NH3 adsorbed on α-cristobalite SiO2(101) with 4.9 Si-H per nm², coverage 0.61 per nm², intact
functional: r2SCAN+rVV10
nearest nonbonded approach of adsorbate N to surface Si: 3.17 Å
largest Δd(N-H) on adsorption: 0.001 Å